Relaxed structures from a DFT study of Cd on Zn's site at the threading edge (a-type) dislocation in ZnO (P63mc)

They can include metastable forms and reference structures, such as a clean host or a free molecule. Learned potentials proposed many of the starting structures, and made any amorphous part.

The defect in the dipole's cell (CdO340Zn339, charge +2), relaxed in r2SCAN:
680
Lattice="27.3351 0 0 1.646 28.0585 -0.0001 0 0 10.4225" pbc="T T T"
Zn 6.286 9.143 0.006
Zn 7.696 12.096 0.006
Zn 6.138 14.887 0.003
Zn 9.26 14.92 0.003
Zn 4.564 17.679 0.001
Zn 10.828 17.729 0.001
Zn 7.691 17.758 0.002
Zn 18.663 20.242 0.005
Zn 27.134 20.287 0.007
Zn 22.916 25.504 0.007
O 6.261 9.188 1.949
O 9.188 9.283 1.935
O 21.363 14.15 1.947
O 24.421 14.17 1.947
O 22.891 16.941 1.923
O 19.923 17.17 1.946
O 25.856 17.21 1.947
O 21.529 19.987 1.9
O 24.252 19.994 1.892
O 19.592 0.187 1.981
O 22.963 0.178 1.98
O 16.187 0.316 1.977
O 26.385 0.287 1.976
O 2.503 0.465 1.976
O 12.759 0.507 1.978
O 5.944 0.641 1.981
O 9.342 0.658 1.982
O 21.284 2.896 1.972
O 24.657 2.92 1.972
O 0.739 3.034 1.973
O 17.918 2.953 1.973
O 14.518 3.095 1.975
O 4.193 3.232 1.981
O 11.082 3.308 1.984
O 7.648 3.455 1.998
O 22.961 5.637 1.967
O 19.635 5.662 1.967
O 26.306 5.689 1.969
O 2.359 5.832 1.974
O 16.3 5.758 1.97
O 12.92 5.93 1.976
O 5.813 6.115 1.991
O 9.457 6.24 1.998
O 18.154 8.54 1.962
O 21.327 8.454 1.961
O 24.516 8.467 1.961
O 27.674 8.586 1.963
O 15.035 8.703 1.963
O 3.404 8.805 1.962
O 12.015 8.917 1.956
O 19.802 11.349 1.958
O 22.9 11.29 1.957
O 25.99 11.383 1.959
O 16.751 11.534 1.962
O 1.679 11.614 1.961
O 13.745 11.747 1.961
O 4.63 11.926 1.957
O 10.796 12.022 1.953
O 7.692 12.11 1.96
O 18.348 14.361 1.957
O 27.424 14.421 1.956
O 15.348 14.587 1.963
O 3.071 14.704 1.962
O 12.351 14.806 1.961
O 6.13 14.893 1.965
O 9.262 14.925 1.965
O 16.944 17.424 1.962
O 1.498 17.5 1.962
O 13.923 17.609 1.964
O 4.559 17.68 1.966
O 10.831 17.728 1.965
O 7.689 17.755 1.966
O 18.646 20.252 1.966
O 27.147 20.291 1.967
O 2.894 20.443 1.963
O 15.595 20.395 1.963
O 6.065 20.531 1.964
O 12.459 20.501 1.964
O 9.268 20.55 1.964
O 20.997 22.844 1.953
O 24.826 22.856 1.953
O 17.639 23.015 1.979
O 28.207 23.038 1.977
O 4.259 23.198 1.97
O 14.279 23.179 1.971
O 7.611 23.274 1.969
O 10.945 23.267 1.969
O 22.915 25.475 2.005
O 19.496 25.605 1.987
O 26.348 25.604 1.985
O 2.464 25.779 1.975
O 16.072 25.787 1.976
O 5.894 25.938 1.974
O 12.667 25.944 1.975
O 9.286 25.995 1.974
Zn 22.898 18.756 2.54
Cd 22.91 21.769 2.505
Zn 19.589 2.071 2.592
Zn 22.974 2.062 2.592
Zn 16.186 2.198 2.592
Zn 26.39 2.168 2.592
Zn 2.506 2.346 2.593
Zn 12.756 2.392 2.594
Zn 5.965 2.531 2.597
Zn 9.335 2.547 2.598
Zn 17.948 4.825 2.592
Zn 21.292 4.767 2.592
Zn 24.642 4.791 2.592
Zn 0.69 4.903 2.594
Zn 14.577 4.965 2.594
Zn 4.13 5.097 2.601
Zn 11.142 5.176 2.604
Zn 7.646 5.348 2.611
Zn 19.717 7.522 2.597
Zn 22.924 7.498 2.597
Zn 26.127 7.544 2.598
Zn 16.546 7.608 2.598
Zn 1.942 7.656 2.601
Zn 13.447 7.737 2.599
Zn 4.982 7.837 2.603
Zn 10.455 7.922 2.599
Zn 21.334 10.305 2.6
Zn 24.474 10.317 2.6
Zn 18.218 10.39 2.601
Zn 27.579 10.434 2.602
Zn 15.172 10.555 2.6
Zn 3.269 10.653 2.599
Zn 12.167 10.763 2.595
Zn 6.215 11.021 2.614
Zn 9.224 11.103 2.61
Zn 22.899 13.132 2.596
Zn 19.788 13.192 2.598
Zn 26.006 13.226 2.597
Zn 16.767 13.386 2.598
Zn 1.683 13.466 2.597
Zn 13.768 13.603 2.597
Zn 4.664 13.771 2.607
Zn 7.707 13.948 2.615
Zn 10.77 13.862 2.608
Zn 21.335 15.98 2.587
Zn 24.462 16 2.586
Zn 18.342 16.209 2.595
Zn 27.45 16.269 2.595
Zn 15.362 16.444 2.599
Zn 3.094 16.557 2.604
Zn 6.148 16.745 2.609
Zn 12.336 16.658 2.604
Zn 9.253 16.777 2.609
Zn 20.014 19.013 2.588
Zn 25.782 19.055 2.591
Zn 17.063 19.283 2.598
Zn 1.41 19.357 2.6
Zn 4.505 19.542 2.6
Zn 13.993 19.47 2.598
Zn 7.672 19.618 2.6
Zn 10.85 19.591 2.599
Zn 19.293 22.042 2.579
Zn 26.543 22.089 2.58
Zn 15.92 22.245 2.584
Zn 2.602 22.297 2.585
Zn 5.952 22.399 2.589
Zn 9.276 22.42 2.59
Zn 12.591 22.367 2.588
Zn 21.165 24.696 2.596
Zn 24.671 24.708 2.596
Zn 17.738 24.89 2.589
Zn 28.117 24.913 2.589
Zn 4.216 25.075 2.588
Zn 7.603 25.149 2.591
Zn 10.964 25.142 2.591
Zn 14.332 25.055 2.589
Zn 22.921 27.381 2.593
Zn 19.504 27.49 2.595
Zn 26.346 27.488 2.595
Zn 2.463 27.662 2.59
Zn 16.075 27.671 2.591
Zn 5.908 27.822 2.59
Zn 12.663 27.827 2.592
Zn 9.293 27.875 2.594
Zn 7.756 8.338 2.762
O 21.338 15.976 4.541
O 24.464 15.997 4.542
O 22.9 18.762 4.489
O 20.044 19.015 4.549
O 19.589 2.086 4.581
O 22.975 2.079 4.58
O 16.189 2.211 4.582
O 26.388 2.187 4.58
O 2.505 2.372 4.583
O 12.755 2.411 4.585
O 5.96 2.541 4.591
O 9.338 2.555 4.592
O 17.949 4.841 4.574
O 21.293 4.783 4.573
O 24.642 4.812 4.573
O 0.69 4.927 4.577
O 14.579 4.982 4.578
O 4.133 5.122 4.588
O 11.133 5.2 4.593
O 7.639 5.325 4.611
O 19.718 7.531 4.565
O 22.925 7.51 4.565
O 16.548 7.613 4.565
O 26.129 7.556 4.565
O 1.949 7.667 4.564
O 13.45 7.739 4.563
O 4.992 7.846 4.563
O 10.471 7.924 4.555
O 7.779 8.067 4.607
O 21.333 10.308 4.564
O 24.479 10.321 4.564
O 18.213 10.39 4.566
O 27.59 10.433 4.566
O 15.164 10.548 4.568
O 3.285 10.651 4.566
O 12.159 10.762 4.563
O 6.242 10.971 4.565
O 9.21 11.062 4.557
O 22.902 13.131 4.558
O 19.784 13.189 4.56
O 26.016 13.223 4.56
O 16.759 13.377 4.566
O 1.697 13.459 4.566
O 13.756 13.592 4.568
O 4.683 13.746 4.569
O 10.757 13.84 4.567
O 7.71 13.921 4.569
O 18.348 16.203 4.561
O 27.446 16.266 4.562
O 15.362 16.432 4.571
O 3.098 16.541 4.571
O 12.331 16.642 4.571
O 6.151 16.727 4.572
O 9.25 16.76 4.572
O 25.75 19.065 4.553
O 1.389 19.344 4.572
O 17.086 19.269 4.572
O 4.495 19.528 4.573
O 14.003 19.455 4.573
O 7.668 19.607 4.573
O 10.851 19.579 4.573
O 19.345 22.029 4.607
O 26.495 22.081 4.603
O 15.937 22.239 4.584
O 2.586 22.293 4.583
O 5.946 22.398 4.577
O 9.275 22.42 4.576
O 12.597 22.365 4.578
O 21.199 24.648 4.608
O 24.641 24.666 4.606
O 17.75 24.891 4.587
O 28.106 24.919 4.585
O 4.21 25.087 4.58
O 14.338 25.063 4.581
O 7.601 25.161 4.578
O 10.966 25.151 4.579
O 22.921 27.389 4.59
O 19.513 27.483 4.591
O 26.338 27.486 4.589
O 2.459 27.682 4.582
O 16.079 27.685 4.584
O 5.904 27.839 4.582
O 12.666 27.84 4.583
O 9.293 27.89 4.584
O 22.918 21.692 4.811
Zn 19.592 0.206 5.202
Zn 22.963 0.199 5.202
Zn 16.193 0.327 5.198
Zn 26.379 0.304 5.197
Zn 2.501 0.486 5.196
Zn 12.761 0.524 5.196
Zn 5.943 0.65 5.197
Zn 9.344 0.665 5.197
Zn 21.284 2.91 5.197
Zn 24.657 2.936 5.194
Zn 0.736 3.05 5.193
Zn 17.918 2.966 5.195
Zn 14.519 3.106 5.193
Zn 4.193 3.245 5.194
Zn 11.079 3.322 5.193
Zn 7.649 3.433 5.198
Zn 22.961 5.64 5.192
Zn 19.634 5.663 5.191
Zn 26.307 5.691 5.188
Zn 2.367 5.829 5.18
Zn 16.296 5.755 5.186
Zn 12.905 5.922 5.173
Zn 5.837 6.115 5.167
Zn 9.408 6.265 5.153
Zn 21.327 8.445 5.199
Zn 18.158 8.527 5.198
Zn 24.514 8.458 5.199
Zn 27.671 8.572 5.2
Zn 15.045 8.685 5.199
Zn 3.398 8.792 5.203
Zn 12.036 8.907 5.2
Zn 6.286 9.143 5.218
Zn 9.196 9.248 5.206
Zn 19.8 11.337 5.204
Zn 22.902 11.278 5.204
Zn 25.995 11.371 5.205
Zn 16.749 11.519 5.203
Zn 1.685 11.602 5.204
Zn 13.747 11.735 5.204
Zn 4.644 11.905 5.207
Zn 10.792 12.006 5.207
Zn 7.696 12.096 5.217
Zn 21.361 14.141 5.202
Zn 24.428 14.161 5.202
Zn 18.341 14.351 5.201
Zn 27.435 14.413 5.201
Zn 15.339 14.575 5.204
Zn 3.086 14.691 5.207
Zn 12.343 14.796 5.209
Zn 6.138 14.887 5.215
Zn 9.26 14.92 5.215
Zn 22.894 16.954 5.168
Zn 19.927 17.17 5.191
Zn 25.853 17.217 5.192
Zn 16.941 17.416 5.207
Zn 1.505 17.494 5.21
Zn 13.917 17.603 5.21
Zn 4.564 17.679 5.214
Zn 10.828 17.729 5.213
Zn 7.691 17.758 5.214
Zn 24.206 20.011 5.248
Zn 18.664 20.247 5.205
Zn 27.134 20.294 5.205
Zn 15.604 20.398 5.21
Zn 2.886 20.45 5.211
Zn 6.061 20.541 5.209
Zn 12.462 20.508 5.209
Zn 9.268 20.56 5.208
Zn 17.671 23.024 5.209
Zn 28.179 23.054 5.209
Zn 4.248 23.217 5.202
Zn 14.291 23.193 5.202
Zn 7.607 23.291 5.201
Zn 10.948 23.282 5.201
Zn 22.916 25.503 5.206
Zn 19.516 25.596 5.205
Zn 26.33 25.601 5.204
Zn 2.457 25.801 5.199
Zn 16.079 25.803 5.2
Zn 5.892 25.958 5.197
Zn 9.286 26.011 5.198
Zn 12.67 25.959 5.198
Zn 21.574 19.972 5.257
Zn 21.127 22.792 5.28
Zn 24.708 22.814 5.28
O 9.188 9.283 7.146
O 22.891 16.951 7.117
O 19.591 0.188 7.192
O 22.964 0.179 7.192
O 16.194 0.306 7.189
O 26.378 0.278 7.188
O 2.5 0.461 7.187
O 12.763 0.503 7.189
O 5.944 0.639 7.193
O 9.343 0.656 7.194
O 21.284 2.895 7.184
O 24.658 2.919 7.183
O 0.737 3.031 7.185
O 17.918 2.953 7.184
O 14.521 3.091 7.187
O 4.192 3.231 7.192
O 11.084 3.307 7.196
O 7.648 3.454 7.21
O 22.962 5.637 7.178
O 19.635 5.662 7.179
O 26.306 5.69 7.18
O 2.358 5.831 7.186
O 16.3 5.758 7.181
O 12.921 5.928 7.187
O 5.812 6.115 7.203
O 9.458 6.239 7.209
O 18.154 8.54 7.174
O 21.327 8.454 7.172
O 24.516 8.467 7.173
O 27.673 8.587 7.174
O 15.035 8.704 7.175
O 3.403 8.805 7.173
O 12.015 8.916 7.168
O 6.261 9.189 7.16
O 22.9 11.291 7.168
O 19.803 11.351 7.17
O 25.989 11.385 7.17
O 16.752 11.536 7.174
O 1.678 11.617 7.173
O 13.745 11.748 7.173
O 4.629 11.927 7.168
O 10.796 12.022 7.165
O 7.692 12.111 7.171
O 21.364 14.154 7.159
O 24.42 14.174 7.159
O 18.351 14.365 7.169
O 27.421 14.427 7.168
O 15.35 14.588 7.174
O 3.069 14.707 7.173
O 12.352 14.807 7.173
O 6.129 14.894 7.176
O 9.262 14.925 7.176
O 19.933 17.178 7.154
O 25.844 17.222 7.154
O 16.95 17.427 7.175
O 1.492 17.504 7.175
O 13.925 17.61 7.176
O 4.555 17.681 7.177
O 10.832 17.729 7.177
O 7.688 17.755 7.178
O 21.558 20.047 7.177
O 24.212 20.065 7.177
O 18.663 20.25 7.165
O 27.129 20.29 7.164
O 2.883 20.442 7.175
O 15.605 20.395 7.175
O 6.06 20.53 7.176
O 9.268 20.55 7.176
O 12.463 20.501 7.175
O 17.675 23.004 7.193
O 28.175 23.028 7.191
O 4.248 23.194 7.183
O 14.291 23.175 7.184
O 7.608 23.272 7.181
O 10.948 23.265 7.181
O 22.916 25.496 7.199
O 19.52 25.577 7.197
O 26.326 25.578 7.196
O 2.455 25.771 7.187
O 16.082 25.779 7.189
O 5.891 25.935 7.185
O 12.671 25.941 7.186
O 9.286 25.993 7.186
O 21.151 22.777 7.26
O 24.683 22.793 7.257
Zn 22.913 21.677 7.74
Zn 19.588 2.071 7.804
Zn 22.976 2.062 7.804
Zn 16.189 2.19 7.803
Zn 26.388 2.162 7.802
Zn 2.505 2.343 7.804
Zn 12.757 2.389 7.805
Zn 5.964 2.529 7.808
Zn 9.336 2.546 7.809
Zn 17.947 4.824 7.804
Zn 21.292 4.766 7.803
Zn 24.643 4.791 7.804
Zn 0.689 4.901 7.805
Zn 14.578 4.962 7.804
Zn 4.13 5.096 7.812
Zn 11.143 5.175 7.815
Zn 7.646 5.348 7.822
Zn 19.717 7.522 7.808
Zn 22.924 7.498 7.808
Zn 26.127 7.545 7.81
Zn 16.546 7.608 7.809
Zn 1.942 7.656 7.812
Zn 13.448 7.736 7.809
Zn 4.981 7.837 7.814
Zn 10.455 7.922 7.81
Zn 21.334 10.305 7.811
Zn 24.474 10.318 7.811
Zn 18.219 10.391 7.812
Zn 27.578 10.436 7.812
Zn 15.172 10.555 7.811
Zn 3.268 10.654 7.81
Zn 12.167 10.763 7.806
Zn 6.214 11.022 7.825
Zn 9.224 11.103 7.821
Zn 22.899 13.132 7.807
Zn 19.79 13.194 7.808
Zn 26.004 13.229 7.808
Zn 16.769 13.389 7.809
Zn 1.68 13.47 7.808
Zn 13.769 13.604 7.808
Zn 4.662 13.772 7.818
Zn 7.706 13.949 7.826
Zn 10.771 13.863 7.819
Zn 21.341 15.985 7.797
Zn 24.455 16.006 7.797
Zn 18.351 16.215 7.806
Zn 27.438 16.277 7.806
Zn 15.366 16.447 7.81
Zn 3.088 16.56 7.815
Zn 6.146 16.746 7.82
Zn 12.339 16.659 7.815
Zn 9.253 16.778 7.82
Zn 22.895 18.752 7.761
Zn 20.028 19.018 7.796
Zn 25.762 19.065 7.796
Zn 17.079 19.288 7.81
Zn 1.391 19.364 7.813
Zn 4.498 19.544 7.811
Zn 14 19.472 7.808
Zn 7.67 19.619 7.811
Zn 10.852 19.592 7.81
Zn 19.347 22.028 7.777
Zn 26.493 22.078 7.778
Zn 15.941 22.245 7.791
Zn 2.583 22.297 7.792
Zn 5.947 22.399 7.799
Zn 9.276 22.42 7.801
Zn 12.598 22.367 7.799
Zn 21.203 24.675 7.808
Zn 24.636 24.688 7.807
Zn 17.751 24.882 7.801
Zn 28.105 24.905 7.801
Zn 4.212 25.072 7.799
Zn 7.602 25.148 7.802
Zn 10.966 25.14 7.802
Zn 14.337 25.052 7.8
Zn 22.921 27.387 7.809
Zn 19.512 27.47 7.802
Zn 26.339 27.47 7.802
Zn 2.459 27.656 7.801
Zn 16.079 27.665 7.801
Zn 5.906 27.82 7.801
Zn 12.665 27.825 7.803
Zn 9.293 27.874 7.805
Zn 7.755 8.339 7.974
O 22.9 18.727 9.698
O 19.588 2.088 9.793
O 22.976 2.08 9.792
O 16.188 2.213 9.792
O 26.389 2.189 9.79
O 2.506 2.372 9.793
O 12.755 2.411 9.796
O 5.96 2.542 9.802
O 9.338 2.555 9.803
O 17.949 4.841 9.785
O 21.293 4.784 9.784
O 24.642 4.812 9.785
O 0.69 4.927 9.788
O 14.578 4.983 9.789
O 4.134 5.123 9.799
O 11.133 5.2 9.804
O 7.639 5.325 9.822
O 19.718 7.531 9.776
O 22.925 7.51 9.776
O 16.548 7.613 9.776
O 26.13 7.556 9.776
O 1.949 7.667 9.775
O 13.45 7.74 9.774
O 4.992 7.846 9.774
O 10.471 7.925 9.766
O 7.779 8.067 9.819
O 21.333 10.308 9.775
O 24.479 10.32 9.775
O 18.213 10.389 9.776
O 27.59 10.432 9.777
O 15.164 10.547 9.779
O 3.285 10.651 9.777
O 12.159 10.762 9.774
O 6.242 10.97 9.776
O 9.21 11.061 9.768
O 22.902 13.128 9.768
O 19.782 13.187 9.771
O 26.018 13.22 9.771
O 16.758 13.377 9.777
O 1.698 13.458 9.777
O 13.756 13.592 9.779
O 4.683 13.745 9.78
O 10.757 13.84 9.778
O 7.71 13.921 9.78
O 21.337 15.971 9.752
O 24.465 15.991 9.752
O 18.348 16.201 9.772
O 27.446 16.264 9.772
O 15.361 16.431 9.781
O 3.099 16.54 9.782
O 12.331 16.641 9.782
O 6.151 16.727 9.784
O 9.25 16.76 9.783
O 20.026 19.005 9.751
O 25.769 19.054 9.752
O 1.392 19.344 9.784
O 17.083 19.269 9.784
O 4.497 19.528 9.784
O 14.001 19.455 9.784
O 7.668 19.607 9.784
O 10.851 19.579 9.784
O 19.318 22.018 9.793
O 26.521 22.069 9.792
O 15.931 22.239 9.791
O 2.591 22.293 9.79
O 5.947 22.398 9.787
O 9.275 22.42 9.786
O 12.595 22.365 9.787
O 21.198 24.673 9.813
O 24.641 24.69 9.812
O 17.749 24.892 9.798
O 28.106 24.92 9.797
O 4.211 25.088 9.79
O 14.337 25.064 9.791
O 7.602 25.161 9.789
O 10.966 25.152 9.789
O 22.921 27.391 9.807
O 19.51 27.487 9.797
O 26.34 27.49 9.796
O 2.459 27.683 9.792
O 16.078 27.686 9.794
O 5.905 27.84 9.793
O 12.666 27.841 9.794
O 9.293 27.89 9.795
O 22.916 21.673 9.856
Zn 19.589 0.207 10.412
Zn 22.965 0.2 10.412
Zn 16.192 0.329 10.407
Zn 26.38 0.306 10.407
Zn 2.501 0.487 10.406
Zn 12.76 0.524 10.407
Zn 5.944 0.65 10.408
Zn 9.344 0.665 10.408
Zn 21.284 2.91 10.407
Zn 24.658 2.936 10.406
Zn 17.917 2.966 10.406
Zn 0.737 3.05 10.403
Zn 14.519 3.106 10.403
Zn 4.194 3.245 10.405
Zn 11.079 3.322 10.403
Zn 7.649 3.433 10.409
Zn 22.961 5.64 10.403
Zn 19.634 5.663 10.402
Zn 26.308 5.691 10.4
Zn 2.368 5.829 10.391
Zn 16.296 5.755 10.397
Zn 12.905 5.922 10.384
Zn 5.837 6.115 10.378
Zn 9.408 6.266 10.364
Zn 21.327 8.444 10.41
Zn 18.157 8.527 10.41
Zn 24.515 8.457 10.41
Zn 27.672 8.571 10.411
Zn 15.045 8.685 10.41
Zn 3.398 8.792 10.414
Zn 12.036 8.907 10.41
Zn 9.196 9.248 10.418
Zn 19.799 11.335 10.415
Zn 22.902 11.277 10.416
Zn 25.996 11.369 10.416
Zn 16.749 11.519 10.414
Zn 1.685 11.602 10.415
Zn 13.746 11.735 10.415
Zn 4.644 11.905 10.418
Zn 10.792 12.006 10.418
Zn 21.36 14.136 10.413
Zn 24.43 14.156 10.413
Zn 18.34 14.349 10.412
Zn 27.436 14.412 10.412
Zn 15.339 14.574 10.415
Zn 3.086 14.691 10.418
Zn 12.342 14.796 10.42
Zn 22.894 16.936 10.4
Zn 19.928 17.167 10.406
Zn 25.853 17.214 10.407
Zn 16.941 17.416 10.415
Zn 1.505 17.493 10.418
Zn 13.917 17.603 10.421
Zn 21.574 19.97 10.405
Zn 24.207 20.007 10.392
Zn 15.601 20.399 10.419
Zn 2.889 20.452 10.421
Zn 6.062 20.541 10.419
Zn 12.461 20.509 10.419
Zn 9.268 20.56 10.419
Zn 21.088 22.798 10.402
Zn 24.746 22.818 10.405
Zn 17.663 23.024 10.416
Zn 28.186 23.053 10.416
Zn 4.25 23.218 10.411
Zn 14.288 23.194 10.411
Zn 7.608 23.292 10.411
Zn 10.947 23.283 10.411
Zn 19.512 25.603 10.417
Zn 26.334 25.608 10.417
Zn 2.458 25.802 10.409
Zn 16.078 25.804 10.41
Zn 5.892 25.958 10.408
Zn 9.286 26.011 10.409
Zn 12.67 25.96 10.409
